DFT results

- ordered CdS0.5Se0.5 (R3m, #160), under biaxial strain of +1.5% in the (0001) plane, other dimensions fixed: Stillinger-Weber (force field) energy relative to the unstrained cell 5.099 meV/atom, mean in-plane stress, positive in tension 2.020 GPa
- PtS (P42/mmc), +0.75% biaxial strain in the (001) plane: WC+SOC theoretical band gap 0.4 eV; vs experiment: unstrained PtS (P42/mmc): band gap = 0.64 eV (thermal gap)
- Ga3B3N4As2 (P3m1): MACE-MPA-0 (machine-learned potential) (remark: doubtful: it includes the strain energy of another functional's geometry) formation energy 0.2 eV per atom
- ordered Ga0.5Al0.5N (P3m1, #156), under biaxial strain of +2% in the (0001) plane, other dimensions fixed: PBE+SOC theoretical band gap 2.7 eV
- AgMn3Na5O6 (C2/c, #15): PBE+U lattice constant a 12.18 Å, lattice constant b 12.95 Å, lattice constant c 5.927 Å, β of the conventional cell 113.6 °
- B4MoTi (Pmmm, #47): MACE-MPA-0 (machine-learned potential) lowest optical phonon at the zone centre (negative if imaginary) 206.1 cm⁻¹
- TiVO4 (I-4m2), at 16 GPa: PBEsol theoretical band gap 0.0 eV
- GaSb2 (Pa-3, #205): PBE (remark: without LO-TO splitting) highest zone-center phonon 150 cm⁻¹